Calculated properties

At the HSE06-D3(BJ) on r2SCAN+rVV10 geometries level, a bilayer van der Waals heterostructure of CdCl2 on HfSe2 in the antiparallel AbC BaC configuration (stacking sequence read from the bottom up, capital letters denote anions, lattice-matched by strain) (remark: not checked against measurements; sensitive to the layer spacing, which this method didn't relax) shows a ΔE vs. AbC AcB stacking of 9.38 meV per unit cell. According to optB86b-vdW, a bilayer of ZrSSe (S-Zr-Se from the bottom) on HfSe2 in AbC CbA stacking (sites lettered from the bottom, anions in capitals, strained to a common lattice) (remark: not checked against measurements; sensitive to the choice of valence shells) has a ΔE vs. AbC AcB stacking of 61.37 meV per unit cell and a vdW gap d_vdW (atomic plane to atomic plane) of 3.532 angstrom. At the r2SCAN+rVV10 level, an antiparallel bilayer of MgBr2 with its upper layer shifted 5/12 of the cell's long diagonal from AbC CbA stacking (sites lettered from the bottom, anions in capitals, AbC AcB is at 1/3) (remark: not checked against measurements) shows a ΔE vs. AbC AcB stacking of 6.25 meV per unit cell, a vdW gap d_vdW (atomic plane to atomic plane) of 3.354 angstrom and a potential step (top vacuum minus bottom vacuum) of -2.6 mV. According to optB86b-vdW, an antiparallel CdCl2 bilayer at the midpoint of the sliding path from AbC AcB to AbC BaC (bottom-up stacking notation, uppercase anions) (remark: not checked against measurements) has a ΔE vs. AbC AcB stacking of 13.87 meV per unit cell and a vdW gap d_vdW (atomic plane to atomic plane) of 3.074 angstrom. According to r2SCAN+rVV10, an antiparallel bilayer of MgCl2 on PtSe2 midway between AbC AcB and AbC BaC stacking (sites lettered from the bottom, anions in capitals, strained to a common lattice) (remark: not checked against measurements) has a ΔE vs. AbC AcB stacking of 10.25 meV per unit cell, a vdW gap d_vdW (atomic plane to atomic plane) of 3.326 angstrom and a potential step (top vacuum minus bottom vacuum) of 144.5 mV. According to HSE06-D3(BJ) on r2SCAN+rVV10 geometries, a bilayer of HfSSe (Se-Hf-S from the bottom) on HfSSe (S-Hf-Se from the bottom) midway between AbC AcB and AbC BaC stacking (bottom-up stacking notation, uppercase anions) (remark: not checked against measurements; sensitive to the layer spacing, which this method didn't relax) has a ΔE vs. AbC AcB stacking of 21.90 meV per unit cell. According to r2SCAN+rVV10, an antiparallel bilayer of CdI2-type ZnBr2 on PtSe2 with its upper layer shifted 5/12 of the cell's long diagonal from AbC CbA stacking (ABC notation read from the bottom, anion planes capitalized, common strained lattice, AbC AcB reached at 1/3) (remark: not checked against measurements) has a ΔE vs. AbC AcB stacking of 6.76 meV per unit cell, a vdW gap d_vdW (atomic plane to atomic plane) of 3.308 angstrom and a potential step (top vacuum minus bottom vacuum) of 188.8 mV. At the r2SCAN+rVV10 level, a HfSSe/ZrS2 stack with the upper layer slid 5/12 of the long diagonal away from AbC CbA stacking, HfSSe uppermost in Se-Hf-S order from the bottom (ABC notation read from the bottom, anion planes capitalized, common strained lattice, AbC AcB reached at 1/3) (remark: not checked against measurements) shows a ΔE vs. AbC AcB stacking of 7.54 meV per unit cell, a vdW gap d_vdW (atomic plane to atomic plane) of 3.176 angstrom and a potential step (top vacuum minus bottom vacuum) of 102.3 mV. According to HSE06-D3(BJ) on r2SCAN+rVV10 geometries, the AbC CbA-stacked PtSSe/PtSe2 heterobilayer with PtSSe on top, ordered S-Pt-Se from the bottom (stacking sequence read from the bottom up, capital letters denote anions, lattice-matched by strain) (remark: not checked against measurements; sensitive to the layer spacing, which this method didn't relax) has a ΔE vs. AbC AcB stacking of 196.84 meV per unit cell. According to HSE06-D3(BJ) on r2SCAN+rVV10 geometries, a bilayer of PtSSe (Se-Pt-S from the bottom) on PtSSe (S-Pt-Se from the bottom) in AbC CbA stacking (bottom-up stacking notation, uppercase anions) (remark: not checked against measurements; sensitive to the layer spacing, which this method didn't relax) has a ΔE vs. AbC AcB stacking of 177.38 meV per unit cell. At the r2SCAN+rVV10 level, a SnSSe/SnS2 stack with the upper layer slid 1/6 of the long diagonal away from AbC CbA stacking, SnSSe uppermost in Se-Sn-S order from the bottom (ABC notation read from the bottom, anion planes capitalized, common strained lattice, AbC AcB reached at 1/3) (remark: not checked against measurements) shows a ΔE vs. AbC AcB stacking of 48.77 meV per unit cell, a vdW gap d_vdW (atomic plane to atomic plane) of 3.548 angstrom and a potential step (top vacuum minus bottom vacuum) of -297.3 mV. According to r2SCAN+rVV10, an antiparallel bilayer of CdI2-type CaCl2 in AbC CbA stacking (bottom-up stacking notation, uppercase anions) (remark: not checked against measurements) has a ΔE vs. AbC AcB stacking of 65.48 meV per unit cell and a vdW gap d_vdW (atomic plane to atomic plane) of 3.717 angstrom.